Relaxed structures from a DFT study of an O vacancy near the interface of Al2O3 on cation-terminated In0.5Ga0.5As(001)

They can include metastable forms and reference structures, such as a clean host or a free molecule. Learned potentials proposed many of the starting structures, and made any amorphous part.

A reaction's end (Al58As48Ga28H4In28O97), relaxed in HSE06:
263
Lattice="11.849 0 0 0 11.7451 0 0.4268 0.5867 31.418" pbc="T T T"
In 0.51 0.104 0.078
Ga 9.091 3.112 0.105
In 6.496 5.642 0.067
O 7.854 10.57 0.133
Ga 2.665 3.31 0.231
In 11.42 6.603 0.258
In 6.135 0.048 0.469
Ga 8.967 9.262 0.839
Ga 2.926 9.162 0.855
As 4.393 4.719 1.541
As 7.654 1.791 1.673
As 10.276 4.699 1.656
As 1.701 1.672 1.833
As 1.547 7.463 1.821
As 7.543 7.459 1.773
As 10.561 10.764 1.87
As 4.443 10.613 2.025
In 0.064 3.217 3.128
In 5.945 3.257 3.097
Ga 9.042 0.353 3.228
Ga 3.11 6.08 3.194
Ga 8.91 6.063 3.253
In 6.019 8.957 3.308
In 0.095 9.11 3.315
Ga 3.027 0.342 3.403
As 1.7 4.632 4.643
As 7.656 10.536 4.638
As 4.484 1.791 4.73
As 10.335 1.829 4.717
As 7.539 4.623 4.703
As 4.352 7.582 4.74
As 10.323 7.567 4.682
As 1.695 10.542 4.795
In 6.06 0.242 6.145
In 0.116 6.124 6.128
Ga 8.982 9.069 6.142
In 11.91 0.307 6.172
Ga 3.058 3.215 6.168
Ga 8.946 3.22 6.191
In 5.996 6.131 6.179
Ga 3.045 9.077 6.234
As 1.687 1.752 7.636
As 10.35 4.681 7.623
As 7.599 7.624 7.624
As 10.333 10.543 7.621
As 4.445 10.553 7.643
As 7.61 1.724 7.653
As 4.409 4.67 7.651
As 1.668 7.596 7.653
Ga 3.058 0.276 9.092
Ga 8.983 0.256 9.108
In 6.014 3.205 9.112
In 11.931 3.208 9.111
Ga 3.049 6.136 9.104
Ga 8.987 6.157 9.077
In 6.013 9.077 9.124
In 11.914 9.078 9.102
As 1.665 10.557 10.548
As 4.418 1.74 10.573
As 10.355 1.719 10.582
As 1.663 4.704 10.571
As 7.623 4.699 10.554
As 4.428 7.576 10.578
As 10.347 7.59 10.581
As 7.617 10.539 10.582
In 6.055 0.306 12.037
Ga 3.037 3.232 12
Ga 8.997 3.234 12.012
Ga 3.012 9.048 11.974
Ga 8.966 9.043 12.035
In 11.945 0.257 12.078
In 6.054 6.147 12.078
In 11.945 6.152 12.094
As 4.406 10.51 13.365
As 1.662 1.822 13.487
As 7.634 1.818 13.494
As 10.367 4.648 13.549
As 4.422 4.661 13.488
As 10.325 10.489 13.499
As 7.654 7.591 13.582
As 1.67 7.657 13.556
Ga 3.083 0.277 14.758
Ga 9.001 0.296 14.891
Ga 3.065 6.133 14.936
In 5.994 9.144 14.901
In 5.979 3.207 15.006
In 11.941 3.226 15.1
Ga 9.026 6.073 15.07
In 11.817 9.008 15.071
As 1.613 10.715 16.222
As 4.518 1.485 16.332
As 7.469 10.766 16.307
As 4.508 7.572 16.386
As 10.387 1.593 16.487
As 7.643 4.556 16.528
As 1.778 4.715 16.486
As 10.402 7.441 16.68
Ga 2.905 9.062 17.421
Ga 8.773 9.11 17.495
Ga 3.093 2.926 17.634
In 6.42 6.451 17.81
In 0.444 0.516 18.02
Ga 8.882 2.823 17.992
O 1.541 8.002 18.163
In 6.094 0.396 18.272
In 0.522 6.19 18.309
O 7.38 8.175 18.373
O 1.645 2.146 18.589
O 7.868 1.483 18.9
O 4.358 3.347 18.951
H 9.659 3.719 18.997
O 2.83 10.019 19.097
O 8.779 10.151 19.12
O 3.404 6.026 19.538
O 4.35 0.706 19.583
Al 1.377 8.966 19.609
Al 7.236 9.303 19.745
O 5.748 10.265 19.665
O 0.764 4.647 19.778
Al 4.614 4.846 19.806
O 6.094 5.848 19.8
O 11.526 9.35 19.836
O 11.691 11.772 19.935
Al 1.203 2.98 20.078
Al 10.225 10.659 20.113
Al 4.06 10.796 20.142
O 11.865 6.994 20.474
Al 4.414 2.247 20.569
Al 8.056 1.46 20.719
O 11.523 2.502 20.806
O 6.31 2.176 20.87
Al 3.157 6.824 21.02
O 2.329 8.332 20.961
O 9.626 0.501 21.099
O 2.652 2.951 21.098
O 7.243 8.214 21.173
Al 0.507 5.54 21.262
Al 11.054 8.375 21.334
O 8.614 3.077 21.423
O 4.822 4.016 21.38
Al 6.26 6.707 21.39
O 9.629 9.611 21.436
Al 11.467 0.849 21.622
O 3.229 10.635 21.804
Al 10.34 3.283 21.898
Al 6.735 3.661 21.874
O 7.397 11.904 21.887
O 2.175 5.678 22.014
O 4.611 6.928 22.009
O 4.352 1.189 22.154
O 10.991 4.911 22.211
O 7.043 5.397 22.315
O 1.289 0.933 22.382
O 9.95 7.438 22.429
Al 3.118 4.09 22.457
Al 8.529 8.57 22.476
O 0.392 9.073 22.509
Al 2.205 9.266 22.476
Al 6.033 1.054 22.575
Al 9.035 11.443 22.765
Al 2.915 12.129 22.812
O 10.913 11.444 23.027
O 11.036 2.312 23.23
O 6.567 2.65 23.32
Al 10.248 6.038 23.469
O 1.626 3.758 23.596
O 2.916 8.112 23.642
H 8.803 3.199 23.704
O 4.208 4.764 23.703
O 8.566 9.949 23.669
Al 1.069 2.072 23.776
H 8.97 3.946 23.802
Al 3.809 6.557 23.815
O 7.586 7.683 23.78
Al 11.846 10.22 23.812
Al 7.723 5.941 23.908
O 8.872 1.089 23.955
O 1.821 10.336 24.079
O 2.838 1.322 24.343
O 11.753 6.369 24.417
O 6.204 12.161 24.353
Al 7.361 1.726 24.57
Al 1.177 5.114 24.708
O 5.208 6.773 24.841
Al 10.332 1.65 24.886
O 7.033 4.843 25.137
Al 8.157 8.922 25.081
Al 2.417 8.979 25.104
O 12.107 1.488 25.228
Al 5.184 4.811 25.213
O 2.62 5.935 25.24
O 11.039 9.539 25.22
O 6.352 9.521 25.407
O 9.443 7.553 25.554
Al 11.411 7.754 25.685
O 10.208 3.372 25.808
Al 3.76 1.533 25.857
O 4.726 3.101 25.928
Al 8.506 4.027 25.9
Al 5.392 8.142 25.934
Al 6.098 11.213 25.857
O 7.782 2.44 26.072
O 1.252 8.308 26.21
O 3.73 8.78 26.241
O 9.772 0.501 26.299
O 1.026 4.309 26.289
O 4.616 11.861 26.522
O 8.605 9.698 26.67
Al 10.3 10.494 26.671
Al 0.782 1.058 26.817
O 4.577 5.383 26.91
Al 2.643 5.115 26.973
O 11.131 6.566 27.042
O 12.134 11.183 27.034
O 2.432 1.517 27.085
Al 11.44 3.664 27.094
Al 9.366 6.659 27.064
O 6.579 7.478 27.122
O 6.975 11.997 27.238
O 8.71 5.056 27.325
Al 8.462 1.261 27.402
Al 2.616 8.096 27.599
Al 4.871 3.687 27.7
O 11.575 2.062 27.862
O 1.936 6.449 27.96
Al 7.644 8.856 28.027
O 3.116 3.821 28.161
Al 5.597 6.345 28.164
O 10.843 9.468 28.189
Al 5.432 12.134 28.348
O 4.923 2.116 28.444
Al 12.124 6.209 28.425
O 4.173 7.568 28.425
O 8.673 2.694 28.495
O 6.249 4.635 28.507
O 8.876 7.483 28.474
O 6.076 9.706 28.464
Al 0.404 10.403 28.577
Al 3.098 1.973 28.726
O 11.762 4.498 28.681
O 1.989 9.529 28.684
Al 7.968 4.237 28.792
O 9.264 12.104 28.875
O 3.728 11.914 29.122
Al 10.674 1.341 29.246
Al 10.01 8.494 29.442
Al 5.208 8.567 29.442
O 8.473 9.541 29.486
O 11.474 7.204 29.66
O 11.825 11.737 29.715
O 6.172 7.11 29.791
Al 3.051 10.487 29.754
Al 8.074 11.181 29.787
O 6.521 12.054 29.842
O 1.733 2.134 29.894
Al 0.647 3.534 30.012
O 10.898 2.662 30.545
O 8.3 4.747 30.493
O 4.193 9.391 30.586
H 4.135 3.267 30.666
O 1.491 4.638 31.068
O 10.441 8.786 31.174
O 2.177 10.79 31.247

A reaction's end (Al58As48Ga28H4In28O97), relaxed in HSE06:
263
Lattice="11.849 0 0 0 11.7451 0 0.4268 0.5867 31.418" pbc="T T T"
In 0.497 0.085 0.051
Ga 9.105 3.134 0.081
O 7.871 10.537 0.143
Ga 2.684 3.292 0.241
In 11.428 6.588 0.269
In 6.156 0.015 0.487
Ga 2.932 9.121 0.824
Ga 8.982 9.234 0.854
As 4.411 4.718 1.525
As 7.665 1.793 1.65
As 10.272 4.694 1.662
As 7.532 7.427 1.743
As 1.694 1.644 1.821
As 1.552 7.448 1.826
As 10.57 10.749 1.873
As 4.434 10.581 2.007
In 0.067 3.198 3.117
In 5.951 3.246 3.081
Ga 9.045 0.347 3.214
Ga 3.122 6.068 3.187
Ga 8.899 6.054 3.245
In 6.018 8.933 3.289
In 0.101 9.1 3.319
Ga 3.023 0.32 3.389
As 1.7 4.622 4.631
As 7.649 10.526 4.619
As 4.481 1.779 4.712
As 10.332 1.823 4.712
As 7.536 4.612 4.699
As 4.354 7.573 4.739
As 10.316 7.559 4.675
As 1.696 10.533 4.798
In 6.056 0.233 6.13
In 0.113 6.115 6.117
Ga 8.976 9.066 6.131
In 11.906 0.301 6.167
Ga 3.056 3.205 6.155
Ga 8.943 3.214 6.187
In 5.995 6.121 6.176
Ga 3.047 9.069 6.233
As 7.602 1.719 7.646
As 1.681 1.75 7.631
As 4.401 4.664 7.645
As 10.344 4.679 7.619
As 1.661 7.591 7.647
As 7.594 7.623 7.618
As 10.324 10.541 7.615
As 4.442 10.552 7.64
Ga 3.051 0.276 9.087
Ga 8.975 0.257 9.103
In 6.007 3.202 9.106
In 11.926 3.208 9.107
Ga 3.042 6.134 9.099
Ga 8.981 6.159 9.072
In 6.009 9.076 9.12
In 11.908 9.078 9.094
As 7.613 4.703 10.549
As 1.654 10.561 10.545
As 4.406 1.745 10.571
As 10.345 1.723 10.58
As 1.655 4.707 10.569
As 4.419 7.579 10.574
As 10.339 7.595 10.578
As 7.607 10.543 10.58
In 6.043 0.312 12.032
Ga 3.027 3.237 12
Ga 8.985 3.241 12.009
Ga 3.002 9.053 11.97
Ga 8.96 9.052 12.033
In 11.937 0.266 12.076
In 6.044 6.152 12.075
In 11.938 6.159 12.089
As 4.388 10.525 13.363
As 1.646 1.835 13.493
As 7.617 1.829 13.492
As 4.41 4.668 13.49
As 10.356 4.66 13.544
As 10.315 10.502 13.5
As 7.644 7.601 13.578
As 1.659 7.664 13.556
Ga 3.07 0.293 14.764
Ga 8.984 0.309 14.887
Ga 3.049 6.137 14.938
In 5.984 9.159 14.889
In 5.963 3.214 15.013
In 11.924 3.245 15.105
Ga 9.022 6.09 15.067
In 11.808 9.02 15.071
As 1.597 10.733 16.227
As 7.45 10.784 16.303
As 4.495 1.501 16.351
As 4.5 7.585 16.375
As 10.353 1.62 16.491
As 7.64 4.567 16.523
As 1.758 4.731 16.501
As 10.396 7.456 16.682
Ga 2.907 9.081 17.411
Ga 8.764 9.13 17.482
Ga 3.062 2.936 17.658
In 6.419 6.47 17.784
In 0.408 0.546 18.008
Ga 8.857 2.845 18.018
O 1.534 8.036 18.161
In 6.094 0.423 18.28
In 0.522 6.217 18.335
O 7.387 8.182 18.385
O 1.606 2.166 18.613
O 7.83 1.532 18.945
O 4.329 3.367 18.967
H 9.626 3.732 19.037
O 2.857 10.044 19.09
O 8.769 10.195 19.092
O 3.358 6.054 19.54
O 4.37 0.737 19.611
Al 1.39 9.027 19.591
Al 7.249 9.331 19.74
O 5.761 10.292 19.667
O 0.729 4.661 19.803
Al 4.566 4.873 19.802
O 6.066 5.854 19.775
O 11.55 9.401 19.846
O 11.635 11.835 19.926
Al 1.16 2.993 20.109
Al 10.201 10.691 20.115
Al 4.076 10.824 20.148
O 11.802 6.991 20.471
Al 4.409 2.28 20.596
Al 8 1.542 20.774
O 6.289 2.31 20.907
O 11.469 2.558 20.864
Al 3.11 6.841 21.03
O 2.285 8.349 20.953
O 9.567 0.533 21.116
O 2.622 2.966 21.11
O 7.213 8.244 21.18
Al 0.454 5.552 21.284
Al 6.203 6.757 21.313
Al 11.04 8.391 21.317
O 4.743 4.096 21.405
O 9.604 9.562 21.364
O 8.57 3.151 21.547
Al 11.435 0.883 21.621
O 3.213 10.647 21.789
Al 10.3 3.326 22.01
Al 6.709 3.762 21.953
O 2.133 5.695 22.031
O 4.576 6.967 21.989
O 7.346 12.021 21.96
O 4.334 1.213 22.18
O 10.955 4.963 22.293
O 1.271 0.965 22.378
Al 3.103 4.125 22.446
O 6.911 5.536 22.407
O 9.932 7.449 22.452
Al 8.528 8.588 22.464
O 0.364 9.071 22.52
Al 2.176 9.281 22.464
Al 5.99 1.139 22.708
Al 9.002 11.53 22.802
Al 2.888 12.13 22.804
O 10.9 11.452 22.972
O 11.047 2.352 23.29
O 6.394 2.788 23.394
Al 10.309 6.154 23.536
O 1.666 3.765 23.634
O 2.888 8.138 23.64
O 8.599 9.985 23.633
O 4.216 4.806 23.746
Al 1.065 2.08 23.797
O 7.675 7.739 23.834
Al 11.824 10.251 23.794
Al 3.791 6.601 23.886
O 8.908 1.093 24.013
O 1.806 10.374 24.045
Al 6.837 6.267 24.07
H 8.554 3.388 24.155
H 9.154 5.346 24.304
O 6.293 0.596 24.435
O 2.829 1.268 24.363
O 11.818 6.411 24.439
Al 7.498 1.993 24.553
Al 1.216 5.136 24.734
O 5.303 7.045 24.686
Al 10.348 1.712 24.932
Al 2.416 9.046 25.086
Al 8.237 8.987 25.078
O 12.13 1.463 25.247
Al 5.146 4.401 25.19
O 6.867 4.898 25.163
O 11.063 9.585 25.231
O 2.647 5.997 25.26
O 6.431 9.631 25.406
O 9.553 7.552 25.495
Al 8.552 4.038 25.676
Al 11.456 7.798 25.708
O 10.29 3.375 25.837
Al 3.725 1.385 25.887
Al 6.193 11.323 25.862
O 4.701 2.903 25.978
Al 5.422 8.314 25.973
O 7.755 2.499 26.223
O 1.284 8.343 26.207
O 3.737 8.86 26.208
O 9.803 0.528 26.34
O 1.091 4.324 26.31
O 4.647 11.783 26.552
O 8.669 9.69 26.679
Al 10.342 10.527 26.706
O 4.62 5.279 26.786
Al 0.777 1.054 26.854
Al 2.689 5.115 27
Al 9.419 6.638 27.006
O 11.186 6.579 27.045
O 6.643 7.467 27.011
O 2.441 1.466 27.131
Al 11.488 3.673 27.112
O 12.147 11.177 27.064
O 8.741 5.037 27.186
O 7.003 12 27.309
Al 8.484 1.273 27.414
Al 2.625 8.108 27.557
Al 4.913 3.622 27.727
O 11.626 2.085 27.897
Al 5.676 6.289 28.022
O 1.97 6.46 27.966
Al 7.685 8.826 28.006
O 3.172 3.814 28.179
O 10.862 9.466 28.216
O 4.235 7.521 28.267
O 6.33 4.58 28.413
Al 12.16 6.214 28.438
O 8.914 7.454 28.423
O 6.086 9.628 28.403
Al 5.45 12.091 28.377
O 4.953 2.078 28.51
O 8.934 2.676 28.568
Al 0.399 10.429 28.626
Al 8.08 4.209 28.681
O 11.805 4.508 28.695
O 1.989 9.515 28.672
Al 3.125 1.943 28.761
O 9.248 12.065 28.883
O 3.746 11.877 29.136
Al 10.562 1.457 29.225
Al 5.213 8.491 29.378
Al 10.027 8.464 29.441
O 8.467 9.485 29.494
O 6.185 7.035 29.694
O 11.487 7.191 29.671
Al 3.064 10.444 29.74
O 11.783 11.79 29.714
Al 8.086 11.133 29.798
O 1.775 2.137 29.922
O 6.514 11.968 29.874
Al 0.675 3.53 30.027
O 8.338 4.74 30.411
O 4.187 9.3 30.535
O 10.928 2.693 30.581
H 4.169 3.248 30.692
O 1.522 4.64 31.076
O 10.45 8.766 31.177
O 2.177 10.755 31.222
In 6.943 6.188 31.409

A reaction's end (Al58As48Ga28H2In28O97), relaxed in HSE06:
261
Lattice="11.849 0 0 0 11.7451 0 0.4268 0.5867 31.418" pbc="T T T"
In 0.495 0.112 0.068
Ga 9.092 3.123 0.106
In 6.498 5.643 0.057
O 7.856 10.578 0.125
Ga 2.662 3.311 0.23
In 11.418 6.611 0.262
In 6.137 0.055 0.462
Ga 2.92 9.172 0.848
Ga 8.965 9.271 0.839
As 4.392 4.723 1.537
As 7.652 1.799 1.671
As 10.274 4.707 1.659
As 1.693 1.674 1.829
As 1.546 7.472 1.821
As 7.54 7.464 1.767
As 10.558 10.771 1.872
As 4.441 10.621 2.017
In 0.062 3.222 3.128
In 5.942 3.262 3.095
Ga 9.038 0.36 3.228
Ga 3.11 6.086 3.19
Ga 8.905 6.071 3.252
In 6.015 8.963 3.302
In 0.093 9.117 3.315
Ga 3.023 0.348 3.398
As 1.699 4.638 4.641
As 7.652 10.541 4.636
As 4.48 1.796 4.728
As 10.332 1.835 4.717
As 7.537 4.629 4.702
As 4.351 7.588 4.738
As 10.32 7.573 4.682
As 1.694 10.548 4.794
In 6.056 0.247 6.143
In 0.114 6.129 6.127
Ga 8.978 9.075 6.142
In 11.908 0.312 6.171
Ga 3.056 3.221 6.166
Ga 8.943 3.227 6.191
In 5.994 6.137 6.178
Ga 3.043 9.082 6.232
As 1.685 1.758 7.636
As 10.348 4.687 7.624
As 7.598 7.629 7.624
As 10.331 10.548 7.621
As 4.443 10.558 7.643
As 7.608 1.729 7.652
As 4.407 4.675 7.651
As 1.666 7.602 7.652
Ga 3.056 0.282 9.092
Ga 8.981 0.262 9.108
In 6.012 3.21 9.113
In 11.929 3.214 9.112
Ga 3.047 6.142 9.105
Ga 8.985 6.163 9.078
In 6.011 9.082 9.124
In 11.913 9.083 9.102
As 1.664 10.562 10.549
As 4.416 1.745 10.574
As 10.353 1.724 10.583
As 1.662 4.709 10.572
As 7.622 4.704 10.555
As 4.427 7.581 10.579
As 10.345 7.595 10.583
As 7.615 10.544 10.583
In 6.053 0.311 12.038
Ga 3.036 3.236 12.001
Ga 8.995 3.239 12.014
Ga 8.965 9.049 12.037
Ga 3.011 9.053 11.975
In 11.944 0.262 12.079
In 6.053 6.152 12.08
In 11.943 6.156 12.094
As 4.404 10.516 13.367
As 1.66 1.826 13.491
As 7.632 1.823 13.496
As 4.422 4.664 13.489
As 10.324 10.495 13.502
As 10.366 4.653 13.55
As 7.654 7.597 13.584
As 1.668 7.66 13.557
Ga 3.081 0.282 14.762
Ga 8.999 0.303 14.895
Ga 3.064 6.136 14.937
In 5.995 9.151 14.902
In 5.977 3.209 15.01
In 11.939 3.231 15.103
Ga 9.027 6.079 15.073
In 11.816 9.012 15.073
As 1.61 10.719 16.225
As 4.518 1.486 16.339
As 7.471 10.772 16.313
As 4.508 7.577 16.383
As 10.383 1.601 16.494
As 7.644 4.559 16.531
As 1.778 4.716 16.488
As 10.403 7.444 16.683
Ga 2.907 9.067 17.42
Ga 8.774 9.114 17.499
Ga 3.088 2.923 17.64
In 6.418 6.457 17.806
In 0.434 0.514 18.024
Ga 8.88 2.829 18.003
O 1.545 8.008 18.162
In 6.099 0.4 18.281
In 0.528 6.193 18.311
O 7.381 8.177 18.376
O 1.641 2.139 18.595
O 7.869 1.492 18.919
O 4.353 3.351 18.953
H 9.646 3.724 19.017
O 2.836 10.024 19.098
O 8.778 10.154 19.125
O 3.395 6.032 19.538
O 4.359 0.712 19.594
Al 1.381 8.976 19.606
Al 7.238 9.305 19.749
O 5.751 10.269 19.67
O 0.767 4.638 19.773
Al 4.605 4.852 19.805
O 6.083 5.857 19.794
O 11.533 9.345 19.841
O 11.682 11.77 19.942
Al 1.195 2.972 20.084
Al 10.225 10.645 20.125
Al 4.064 10.801 20.146
O 11.861 6.982 20.468
Al 4.413 2.256 20.575
Al 8.057 1.466 20.739
O 11.51 2.5 20.814
O 6.314 2.192 20.884
Al 3.153 6.831 21.02
O 2.322 8.338 20.963
O 9.617 0.49 21.113
O 2.646 2.949 21.102
O 7.24 8.217 21.177
Al 0.516 5.534 21.255
Al 11.053 8.353 21.338
O 4.813 4.024 21.381
Al 6.25 6.717 21.382
O 9.637 9.568 21.427
O 8.612 3.083 21.48
Al 11.458 0.847 21.626
O 3.225 10.642 21.805
Al 10.337 3.288 21.922
Al 6.752 3.67 21.884
O 7.39 11.919 21.907
O 2.176 5.681 22.013
O 4.606 6.94 22.008
O 4.352 1.202 22.164
O 11.01 4.906 22.208
O 7.038 5.409 22.298
O 1.281 0.934 22.386
O 9.947 7.401 22.447
Al 3.121 4.094 22.454
Al 8.536 8.553 22.478
O 0.383 9.066 22.516
Al 2.196 9.272 22.477
Al 6.032 1.08 22.592
Al 9.019 11.47 22.793
Al 2.912 12.136 22.811
O 10.899 11.448 23.039
O 11.036 2.327 23.244
O 6.574 2.683 23.338
Al 10.254 5.987 23.474
O 1.634 3.757 23.598
O 2.909 8.118 23.641
O 4.205 4.775 23.701
O 8.562 9.946 23.663
Al 1.071 2.074 23.781
Al 3.805 6.567 23.816
O 7.602 7.658 23.783
Al 11.835 10.218 23.814
O 8.871 1.146 23.946
Al 7.705 5.907 23.895
O 1.81 10.339 24.077
O 2.836 1.321 24.345
O 11.746 6.346 24.427
O 6.212 12.188 24.362
Al 7.366 1.759 24.581
Al 1.184 5.107 24.713
O 5.197 6.787 24.845
Al 10.335 1.666 24.882
O 7.007 4.848 25.137
Al 8.157 8.912 25.077
Al 2.412 8.988 25.103
O 12.109 1.488 25.23
Al 5.166 4.818 25.216
O 2.621 5.938 25.246
O 11.031 9.533 25.223
O 6.353 9.528 25.399
O 9.445 7.532 25.544
Al 11.411 7.747 25.68
O 10.221 3.383 25.776
Al 8.532 4.074 25.849
Al 3.756 1.535 25.859
O 4.717 3.105 25.928
Al 5.386 8.155 25.937
Al 6.102 11.222 25.852
O 7.809 2.482 26.072
O 1.249 8.306 26.204
O 3.725 8.798 26.24
O 9.767 0.502 26.282
O 1.032 4.309 26.295
O 4.616 11.862 26.521
O 8.607 9.687 26.666
Al 10.297 10.496 26.672
Al 0.777 1.062 26.822
O 4.576 5.386 26.916
Al 2.642 5.12 26.983
O 11.136 6.574 27.048
O 12.125 11.187 27.035
O 2.429 1.519 27.089
Al 11.436 3.671 27.087
Al 9.373 6.661 27.068
O 6.581 7.484 27.118
O 6.977 12.019 27.224
O 8.728 5.052 27.311
Al 8.471 1.27 27.39
Al 2.611 8.104 27.596
Al 4.876 3.69 27.699
O 11.565 2.071 27.855
O 1.936 6.456 27.966
Al 7.643 8.854 28.025
O 3.121 3.825 28.167
Al 5.604 6.347 28.159
O 10.837 9.472 28.194
Al 5.432 12.138 28.343
O 4.926 2.119 28.443
Al 12.125 6.213 28.432
O 4.175 7.577 28.412
O 8.728 2.687 28.51
O 6.267 4.633 28.493
O 8.874 7.48 28.477
O 6.076 9.714 28.456
Al 0.391 10.417 28.584
Al 3.099 1.979 28.728
O 11.76 4.502 28.678
O 1.979 9.538 28.681
Al 7.989 4.23 28.776
O 9.259 12.089 28.854
O 3.729 11.92 29.121
Al 10.638 1.37 29.236
Al 10.007 8.495 29.445
Al 5.205 8.574 29.434
O 8.465 9.536 29.489
O 11.468 7.205 29.666
Al 3.045 10.494 29.748
O 11.804 11.759 29.71
O 6.168 7.115 29.784
Al 8.072 11.179 29.78
O 6.522 12.058 29.835
O 1.732 2.14 29.892
Al 0.645 3.539 30.01
O 10.895 2.673 30.549
O 8.304 4.748 30.481
O 4.188 9.396 30.578
H 4.135 3.267 30.669
O 1.49 4.643 31.065
O 10.441 8.795 31.175
O 2.168 10.798 31.239
